LAK predicts that HfRu2As2 (space group I4/mmm) (on the lattice of HfRu2P2) has a D(E) averaged from about 0.2 eV below to about 0.2 eV above EF of 0.310 states/eV per atom.

r²SCAN+SOC gives HfNi5 (space group Cmmm) (+3% biaxial strain in the (100) plane, other dimensions held) (remark: doubtful: the average over energy may be far from the value at the Fermi level itself, and can even change the other way) a D(E) averaged from about 0.2 eV below to about 0.2 eV above EF of 1.083 states/eV per atom.